Simulation summary

At the LAK on r²SCAN geometries level, Si3Ge (P-4m2) with Zn on 6.25% of the Ge sites (7.5×10²⁰ cm⁻³) (ordered alloy, periodic array of neutral dopants, at the undoped r2SCAN lattice, no spin-orbit coupling) (remark: not checked against measurements; the band is ill-defined at some k-points; the mass is rough, as the band is strongly mixed) shows a band velocity renormalization v/v_undoped at the Fermi surface (corrected for Brillouin-zone folding) of 0.91.